r²SCANh run on Ba2SeF2 (P-3m1) finished: average volume per atom = 26.3 Å³ per atom
r2SCAN meta-GGA run on RhAgSe2 (R-3m, No. 166) finished: average volume per atom = 19.4 Å³ per atom
r2SCAN meta-GGA run on NiMg4SiH4 (C2/m, No. 12) finished: average volume per atom = 12.8 Å³ per atom
r2SCAN meta-GGA run on Fe2CuNaS4 (P1, No. 1) finished: average volume per atom = 21.9 Å³ per atom
r²SCAN+U run on V2Li7O4F7 (C2, No. 5) finished: average volume per atom = 9.6 Å³ per atom
HSEsol run on AlLiSiS4 (I222, No. 23) finished: average volume per atom = 22.2 Å³ per atom
r²SCAN+rVV10 run on MgGeF6 (R-3) finished: average volume per atom = 11.4 Å³ per atom
r2SCAN meta-GGA run on PtPdK4Te4 (Pmmm, No. 47) finished: average volume per atom = 32.7 Å³ per atom